r2SCAN+U run on monoclinic Mn5Ca2Ba7O20 (C2) finished: magnetic moment = 0.00 μB/atom
r2SCAN run on rhombohedral InKO2 (R-3m) finished: magnetic moment = 0.00 μB/atom
r2SCAN run on orthorhombic Ta2CaKO6 (Pmn2_1) finished: magnetic moment = 0.00 μB/atom
r2SCAN+rVV10 run on CoFeO2(OH)2 (C2/m) finished: magnetic moment = 0.00 μB/atom
r2SCAN run on rhombohedral RhCo3O6 (R3) finished: magnetic moment = 0.00 μB/atom
PBEsol run on trigonal Th5BaP4 (P-3m1) finished: magnetic moment = 0.00 μB/atom
r2SCAN+rVV10 run on orthorhombic Ga3GeSbAs2 (Pmn2_1) finished: magnetic moment = 0.00 μB/atom
r2SCAN run on tetragonal ZnBeSb4 (P4_1) finished: magnetic moment = 0.00 μB/atom